{"formula": "amorphous SiO2 with 4.1 OH per nm²", "case": "reaction O-H* + RuCpEt(CO)2 → O-Ru(C5H5)(CO)2* + C2H6 (RuCpEt(CO)2 = dicarbonyl(cyclopentadienyl)(ethyl)ruthenium) at a full inhibitor layer of acetic acid (bound by AcOH + OH* → C2H3O2* + H2O; 3.4 per nm²), less one molecule per cell,, 1.45 nm² cell, gas at 10 Pa", "xc": "transition-state theory on r2SCAN+rVV10", "remark": "not checked against measurements; one patch of a glass that a learned potential made; the slab has a lower form; with estimated vibrations", "log10 of the site-normalised net rate (s⁻¹) at 150 °C, parallel reactions not considered": -12.3, "log10 of the site-normalised net rate (s⁻¹) at 250 °C, parallel reactions not considered": -10.2, "log10 of the site-normalised net rate (s⁻¹) at 350 °C, parallel reactions not considered": -8.7}
{"formula": "a-HfO2 with a surface OH coverage of 6.7 per nm²", "case": "reaction O-H* + SiCl4 → O-SiCl3* + HCl, 1.19 nm² surface unit cell, gas-phase pressure of 10 Pa", "xc": "transition-state theory on optB88-vdW//r2SCAN+rVV10", "remark": "r2SCAN+rVV10 missed its lab check on sticking probabilities; a lower path may exist; an adduct forms first, over the path's highest saddle; one patch of a glass that a learned potential made; the saddle may be that of another motion", "log10 of the site-normalised net rate (s⁻¹) at 150 °C, parallel reactions not considered": 1.4, "log10 of the site-normalised net rate (s⁻¹) at 250 °C, parallel reactions not considered": 1.3, "log10 of the site-normalised net rate (s⁻¹) at 350 °C, parallel reactions not considered": 1.2, "log10 of the site-normalised net rate (s⁻¹) at 450 °C, parallel reactions not considered": 1.2}
{"formula": "amorphous WO3 with 4.1 OH per nm² (a model of tungsten's native oxide), carrying the product of O-H* + Mo(NMe2)4 → O-Mo(NMe2)3* + HNMe2", "case": "reaction Mo(NMe2)3* + H2 → MoH(NMe2)2* + HNMe2, 1.46 nm² surface unit cell, gas-phase pressure of 10 Pa", "xc": "transition-state theory on r2SCAN+rVV10", "remark": "not checked against measurements; one patch of a glass that a learned potential made; the precursor's own reaction is doubtful", "log10 of the site-normalised net rate (s⁻¹) at 150 °C, parallel reactions not considered": -8.3, "log10 of the site-normalised net rate (s⁻¹) at 250 °C, parallel reactions not considered": -6.3, "log10 of the site-normalised net rate (s⁻¹) at 350 °C, parallel reactions not considered": -4.9, "log10 of the site-normalised net rate (s⁻¹) at 450 °C, parallel reactions not considered": -3.9}
{"formula": "a-Si3N4 with an areal density of 4.3 per nm² for NH2 and 4.3 per nm² for NH", "case": "reaction [C2H4S2]H* + Ru(EtCp)2 → [C2H4S2]Ru(EtCp)* + EtCpH (Ru(EtCp)2 = bis(ethylcyclopentadienyl)ruthenium) at a full inhibitor layer of 1,2-ethanedithiol (bound by ethanedithiol + NH2* → C2H5S2* + NH3; 3.4 per nm²), less one molecule per cell,, 1.16 nm² surface unit cell, gas-phase pressure of 10 Pa", "xc": "transition-state theory on r2SCAN+rVV10", "remark": "not checked against measurements; a lower path may exist; its edge-sharing tetrahedra may be unusually reactive; one patch of a glass that a learned potential made; the product can fall back, so it assumes a further step that takes 1 s; the reference layer relaxed to a lower form; the slab has a lower form; with estimated vibrations", "log10 of the site-normalised net rate (s⁻¹) at 150 °C, parallel reactions not considered": -11.9, "log10 of the site-normalised net rate (s⁻¹) at 250 °C, parallel reactions not considered": -12.3, "log10 of the site-normalised net rate (s⁻¹) at 350 °C, parallel reactions not considered": -10.4}
{"formula": "bare Pt(111)", "case": "reaction MoCl5 → MoCl4* + Cl* at a full inhibitor layer of butanethiol (bound by BuSH → C4H9S* + ½ H2; 5.4 per nm²), less one molecule per cell,, 1.67 nm² cell, gas at 10 Pa", "xc": "transition-state theory on rev-vdW-DF2//r2SCAN+rVV10", "remark": "not checked against measurements; from a constrained structure, not a true saddle; the inhibitors move aside, over an unknown barrier; the product can fall back, so it assumes a further step that takes 1 s; with estimated vibrations", "log10 of the site-normalised net rate (s⁻¹) at 250 °C, parallel reactions not considered": -1.4, "log10 of the site-normalised net rate (s⁻¹) at 400 °C, parallel reactions not considered": -4.1, "log10 of the site-normalised net rate (s⁻¹) at 550 °C, parallel reactions not considered": -5.8}
{"formula": "clean (0001) facet of Ru", "case": "reaction [C3H5O]* + HfCl4 → Cl* + [C3H5O]HfCl3* at a full inhibitor layer of acetone (bound by acetone → C3H5O* + ½ H2; 4.4 per nm²), 1.57 nm² surface unit cell, gas-phase pressure of 10 Pa", "xc": "transition-state theory on optB88-vdW//r2SCAN+rVV10", "remark": "not checked against measurements; from a constrained structure, not a true saddle; the product can fall back, so it assumes a further step that takes 1 s; the top may be a constrained point on the way into the layer; with estimated vibrations", "log10 of the site-normalised net rate (s⁻¹) at 150 °C, parallel reactions not considered": -1.0, "log10 of the site-normalised net rate (s⁻¹) at 250 °C, parallel reactions not considered": -3.3, "log10 of the site-normalised net rate (s⁻¹) at 350 °C, parallel reactions not considered": -4.9}
{"formula": "clean (110) facet of Mo", "case": "reaction CHO2* + H2 → HCOOH + H* at a full inhibitor layer of HCOOH (bound by HCOOH → CHO2* + ½ H2; 7.2 per nm²), 1.54 nm² surface unit cell, gas-phase pressure of 10 Pa", "xc": "transition-state theory on r2SCAN+rVV10", "remark": "this method missed its lab check on layers' densities and losses; a lower path may exist; the saddle may be that of another motion", "log10 of the site-normalised net rate (s⁻¹) at 150 °C, parallel reactions not considered": -14.5, "log10 of the site-normalised net rate (s⁻¹) at 250 °C, parallel reactions not considered": -11.0, "log10 of the site-normalised net rate (s⁻¹) at 350 °C, parallel reactions not considered": -8.7, "log10 of the site-normalised net rate (s⁻¹) at 450 °C, parallel reactions not considered": -7.1}
{"formula": "bare TiN(100)", "case": "reaction [C2F3O2]* + Mo(CO)6 → [C2F3O2]Mo(CO)5* + CO at a full inhibitor layer of CF3COOH (bound by CF3COOH → C2O2F3* + ½ H2; 5.6 per nm²), less one molecule per cell,, 1.78 nm² cell, gas at 10 Pa", "xc": "transition-state theory on rev-vdW-DF2//r2SCAN+rVV10", "remark": "not checked against measurements; from a constrained structure, not a true saddle; the final products' energy is unknown; with estimated vibrations", "log10 of the site-normalised net rate (s⁻¹) at 150 °C, parallel reactions not considered": -57.9, "log10 of the site-normalised net rate (s⁻¹) at 250 °C, parallel reactions not considered": -47.2, "log10 of the site-normalised net rate (s⁻¹) at 350 °C, parallel reactions not considered": -39.9}
{"formula": "a-MoO3 surface (4.1 OH nm⁻²) representing the native oxide of molybdenum", "case": "reaction O-H* + Ru(tmm)(CO)3 → O-Ru(CO)3(tmm·H)* (Ru(tmm)(CO)3 = tricarbonyl(trimethylenemethane)ruthenium) at a full inhibitor layer of ethanol (bound by EtOH + OH* → C2H5O* + H2O; 3.4 per nm²), less one molecule per cell,, 1.46 nm² surface unit cell, gas-phase pressure of 10 Pa", "xc": "transition-state theory on optB88-vdW//r2SCAN+rVV10", "remark": "not checked against measurements; a higher saddle may lie on the way; a structure isn't fully relaxed; from a constrained structure, not a true saddle; one patch of a glass that a learned potential made; the product can fall back, so it assumes a further step that takes 1 s; with estimated vibrations", "log10 of the site-normalised net rate (s⁻¹) at 150 °C, parallel reactions not considered": 1.8, "log10 of the site-normalised net rate (s⁻¹) at 250 °C, parallel reactions not considered": -0.6, "log10 of the site-normalised net rate (s⁻¹) at 350 °C, parallel reactions not considered": -2.7}
{"formula": "H-terminated Ge(100)-(2×1), one H per surface dimer atom", "case": "reaction Ge-H* + Hf(NMe2)4 → Ge-Hf(NMe2)3* + HNMe2 (Hf(NMe2)4 = tetrakis(dimethylamido)hafnium), 1.28 nm² surface unit cell, gas-phase pressure of 10 Pa", "xc": "transition-state theory on HSE06-D3(BJ)//r2SCAN+rVV10", "remark": "r2SCAN+rVV10 missed its lab check on sticking probabilities", "log10 of the site-normalised net rate (s⁻¹) at 150 °C, parallel reactions not considered": 2.8, "log10 of the site-normalised net rate (s⁻¹) at 250 °C, parallel reactions not considered": 1.8, "log10 of the site-normalised net rate (s⁻¹) at 350 °C, parallel reactions not considered": 1.1, "log10 of the site-normalised net rate (s⁻¹) at 450 °C, parallel reactions not considered": 0.6}
{"formula": "bare Cu(111)", "case": "reaction Ru(EtCp)2 → C14H17Ru* + H* (by C-H scission; Ru(EtCp)2 = bis(ethylcyclopentadienyl)ruthenium) at a full inhibitor layer of 1-hexene (bound by BuCHCH2 → C6H11* + ½ H2; 2.7 per nm²), 1.48 nm² cell, gas at 10 Pa", "xc": "transition-state theory on rev-vdW-DF2//r2SCAN+rVV10", "remark": "not checked against measurements; an unconfirmed saddle; assumes that the H is carried off; with estimated vibrations", "log10 of the site-normalised net rate (s⁻¹) at 150 °C, parallel reactions not considered": -9.6, "log10 of the site-normalised net rate (s⁻¹) at 250 °C, parallel reactions not considered": -7.9, "log10 of the site-normalised net rate (s⁻¹) at 350 °C, parallel reactions not considered": -6.6}
{"formula": "clean (110) facet of W", "case": "reaction Hf(NMe2)4 → C8H23HfN4* + H* (by C-H scission; Hf(NMe2)4 = tetrakis(dimethylamido)hafnium) at a full inhibitor layer of acetone (bound by acetone → C3H5O* + ½ H2; 4.7 per nm²), less one molecule per cell,, 1.48 nm² surface unit cell, gas-phase pressure of 10 Pa", "xc": "transition-state theory on rev-vdW-DF2//r2SCAN+rVV10", "remark": "not checked against measurements; assumes that the H is carried off; with estimated vibrations", "log10 of the site-normalised net rate (s⁻¹) at 150 °C, parallel reactions not considered": -5.5, "log10 of the site-normalised net rate (s⁻¹) at 250 °C, parallel reactions not considered": -5.8, "log10 of the site-normalised net rate (s⁻¹) at 350 °C, parallel reactions not considered": -5.9}
{"formula": "Si0.5Ge0.5(100)-(2×1), with one H on each dimer atom", "case": "reaction Ge-H* + HfCp(NMe2)3 → Ge-Hf(C5H5)(NMe2)2* + HNMe2 (HfCp(NMe2)3 = (cyclopentadienyl)tris(dimethylamido)hafnium), 1.22 nm² cell, gas at 10 Pa", "xc": "transition-state theory on HSE06-D3(BJ)//r2SCAN+rVV10", "remark": "r2SCAN+rVV10 missed its lab check on sticking probabilities; one random arrangement of the alloy", "log10 of the site-normalised net rate (s⁻¹) at 150 °C, parallel reactions not considered": 2.8, "log10 of the site-normalised net rate (s⁻¹) at 250 °C, parallel reactions not considered": 1.8, "log10 of the site-normalised net rate (s⁻¹) at 350 °C, parallel reactions not considered": 1.1, "log10 of the site-normalised net rate (s⁻¹) at 450 °C, parallel reactions not considered": 0.7}
{"formula": "amorphous Ta2O5 carrying chemisorbed O-Ru(EtCp)* (from Ru(EtCp)(dmpd) + O-H*, Hdmpd eliminated), 4.7 OH per nm²", "case": "reaction Ru(EtCp)* + H2 → RuH(EtCp)* + H* (with that H on an atom that held the fragment), 1.27 nm² surface unit cell, gas-phase pressure of 10 Pa", "xc": "transition-state theory on r2SCAN+rVV10", "remark": "not checked against measurements; a bond of the adsorbed molecule is much longer than in the gas; one patch of a glass that a learned potential made; the precursor's own reaction is doubtful; the product can fall back, so it assumes a further step that takes 1 s; the slab has a lower form", "log10 of the site-normalised net rate (s⁻¹) at 150 °C, parallel reactions not considered": -12.8, "log10 of the site-normalised net rate (s⁻¹) at 250 °C, parallel reactions not considered": -12.4, "log10 of the site-normalised net rate (s⁻¹) at 350 °C, parallel reactions not considered": -12.1, "log10 of the site-normalised net rate (s⁻¹) at 450 °C, parallel reactions not considered": -11.9}
{"formula": "Si(100)-(2×1), with one H on each dimer atom, carrying the product of Ru(dmbd)(CO)3 → Ru(dmbd)(CO)2* + CO", "case": "reaction Ru(dmbd)(CO)2* + H2 → Ru(dmbd)(CO)(H2)* + CO, 1.18 nm² surface unit cell, gas-phase pressure of 10 Pa", "xc": "transition-state theory on ωB97M-V//r2SCAN+rVV10", "remark": "not checked against measurements; other bonds change too", "log10 of the site-normalised net rate (s⁻¹) at 150 °C, parallel reactions not considered": -15.5, "log10 of the site-normalised net rate (s⁻¹) at 250 °C, parallel reactions not considered": -11.5, "log10 of the site-normalised net rate (s⁻¹) at 350 °C, parallel reactions not considered": -8.9, "log10 of the site-normalised net rate (s⁻¹) at 450 °C, parallel reactions not considered": -7.0}
{"formula": "model Ru native oxide: disordered RuO2 overlayer on Ru(0001), 3.8 OH per nm²", "case": "reaction O-[C3H9Si]* + Ru(EtCp)2 → O-Ru(EtCp)* + [C3H9Si]EtCp (Ru(EtCp)2 = bis(ethylcyclopentadienyl)ruthenium) at a full inhibitor layer of (dimethylamino)trimethylsilane (bound by SiMe3(NMe2) + H* → SiC3H9* + C2H7N; 2.5 per nm²), 1.57 nm² surface unit cell, gas-phase pressure of 10 Pa", "xc": "transition-state theory on r2SCAN+rVV10", "remark": "not checked against measurements; from a constrained structure, not a true saddle; one patch of a glass that a learned potential made; the final products' energy is unknown; with estimated vibrations", "log10 of the site-normalised net rate (s⁻¹) at 150 °C, parallel reactions not considered": -44.8, "log10 of the site-normalised net rate (s⁻¹) at 250 °C, parallel reactions not considered": -36.4, "log10 of the site-normalised net rate (s⁻¹) at 350 °C, parallel reactions not considered": -30.7}
{"formula": "clean NiAl(110) surface", "case": "reaction Ru(EtCp)2 → C14H17Ru* + H* (by C-H scission; Ru(EtCp)2 = bis(ethylcyclopentadienyl)ruthenium) at a full inhibitor layer of aniline (bound by aniline → C6H6N* + ½ H2; 4.3 per nm²), 0.92 nm² surface unit cell, gas-phase pressure of 10 Pa", "xc": "transition-state theory on optB88-vdW//r2SCAN+rVV10", "remark": "not checked against measurements; from a constrained structure, not a true saddle; the final products' energy is unknown; with estimated vibrations", "log10 of the site-normalised net rate (s⁻¹) at 150 °C, parallel reactions not considered": -35.3, "log10 of the site-normalised net rate (s⁻¹) at 250 °C, parallel reactions not considered": -28.7, "log10 of the site-normalised net rate (s⁻¹) at 350 °C, parallel reactions not considered": -24.1}
{"formula": "wz-CoO(0001) with 5.7 bridging OH nm⁻², as a model of the native oxide on cobalt", "case": "reaction O-H* + Ru(tmm)(CO)3 → O-Ru(CO)3(tmm·H)* (Ru(tmm)(CO)3 = tricarbonyl(trimethylenemethane)ruthenium) at a full inhibitor layer of 3-hexyne (bound by hexyne + H* → C6H11*; 2.8 per nm²), less one molecule per cell,, 1.40 nm² surface unit cell, gas-phase pressure of 10 Pa", "xc": "transition-state theory on r2SCAN+rVV10", "remark": "not checked against measurements; the product can fall back, so it assumes a further step that takes 1 s; with estimated vibrations", "log10 of the site-normalised net rate (s⁻¹) at 150 °C, parallel reactions not considered": -15.2, "log10 of the site-normalised net rate (s⁻¹) at 250 °C, parallel reactions not considered": -14.9, "log10 of the site-normalised net rate (s⁻¹) at 350 °C, parallel reactions not considered": -14.7}
{"formula": "a-Al2O3 with a surface OH coverage of 7.2 per nm²", "case": "reaction WOCl4 → WOCl3* + Cl* at a full inhibitor layer of aniline (bound by aniline + OH* → C6H6N* + H2O; 4.5 per nm²), 1.11 nm² surface unit cell, gas-phase pressure of 10 Pa", "xc": "transition-state theory on optB88-vdW//r2SCAN+rVV10", "remark": "not checked against measurements; from a constrained structure, not a true saddle; one patch of a glass that a learned potential made; the final products' energy is unknown; the slab has a lower form; with estimated vibrations", "log10 of the site-normalised net rate (s⁻¹) at 250 °C, parallel reactions not considered": -39.2, "log10 of the site-normalised net rate (s⁻¹) at 400 °C, parallel reactions not considered": -30.9, "log10 of the site-normalised net rate (s⁻¹) at 550 °C, parallel reactions not considered": -25.5}
{"formula": "amorphous TiO2 with 4.1 OH per nm², carrying the product of O-H* + Ru(chd)(CO)3 → O-Ru(CO)3(chd·H)*", "case": "reaction Ru(CO)3(chd·H)* + H2 → RuH(CO)3(chd·H)* + H* (with that H on an atom that held the fragment), 1.46 nm² surface unit cell, gas-phase pressure of 10 Pa", "xc": "transition-state theory on rev-vdW-DF2//r2SCAN+rVV10", "remark": "not checked against measurements; one patch of a glass that a learned potential made; the product can fall back, so it assumes a further step that takes 1 s; the saddle may be that of another motion; with estimated vibrations", "log10 of the site-normalised net rate (s⁻¹) at 150 °C, parallel reactions not considered": -14.6, "log10 of the site-normalised net rate (s⁻¹) at 250 °C, parallel reactions not considered": -13.9, "log10 of the site-normalised net rate (s⁻¹) at 350 °C, parallel reactions not considered": -13.4, "log10 of the site-normalised net rate (s⁻¹) at 450 °C, parallel reactions not considered": -13.1}